amorphous form of InGaZnO4, O atom (bonded to 1 In and 2 Ga; 3.90 Å from the defect) at an O vacancy holding two H (charge +2; as one H on metal and a hydroxyl; the missing O was bonded to 3 In and 1 Zn; nearest metals In at 2.0 Å, In at 2.3 Å, In at 2.4 Å, Zn at 2.4 Å and Zn at 3.0 Å)
functional: LAK on r2SCAN geometries
remark: such values missed their lab check; a learned potential made the glass
¹⁷O quadrupole coupling constant (C_Q): -3.32 MHz